{"compound": "BaLa2Sc2O7(001) surface", "space_group": "I4/mmm", "method": "r2SCAN", "surface energy [J/m²]": 0.99}
{"compound": "TlSrCl3", "space_group": "Pnma", "method": "HSE06", "calculated least direct gap [eV]": 5.22}
{"compound": "LiTaPd6", "space_group": "P4/mmm", "system": "(001) surface", "method": "RPA, on RPBE's structures", "adsorption energy of H in the RPA [eV]": -0.58, "adsorption energy of CO in the RPA [eV]": -1.29, "adsorption energy of H less that of CO in the RPA [eV]": 0.71}
{"compound": "CuZn2AlS4", "space_group": "I-4", "method": "HSE06", "calculated band gap [eV]": 2.98}
{"compound": "Li4CrO5", "space_group": "P-1", "method": "r2SCAN", "density [g/cm³]": 3.18, "energy above competing phases [meV/atom]": 46, "cohesive energy [eV/atom]": 4.45}
{"compound": "6H-perovskite Ba3MgIr2O9(10-10) surface", "method": "r2SCAN", "work function [eV]": 2.95}
{"compound": "La3U2O10", "space_group": "Cm", "method": "r2SCAN+U", "formation energy [eV per atom]": -3.69}
{"compound": "ordered AgIn0.5Al0.5Se2", "space_group": "I-4", "method": "r2SCAN+rVV10", "density [g/cm³]": 5.39, "energy above competing phases [meV/atom]": 1, "cohesive energy [eV/atom]": 3.54}
{"compound": "Na3Ca2TaO6(103) surface", "space_group": "Fddd", "method": "r2SCAN", "surface energy [J/m²]": 0.80}
{"compound": "In2GeSe4", "space_group": "C2/m", "method": "HSE06+D3", "net magnetic moment [μB per atom]": 0.00}
{"compound": "Co2Pt3", "space_group": "I4/mmm", "method": "r2SCAN", "bulk modulus [GPa]": 237}
{"compound": "CdTe2", "space_group": "Pa-3", "method": "r2SCAN+rVV10", "bulk modulus [GPa]": 47}